DFT results

Crystal; Space group; Theory; ΔEf [eV atom⁻¹]
AlGeSi₆; R3; PET-OMat-S (machine-learned potential); 0.19
WIr₂Ni; I4/mmm; HSE06; -0.25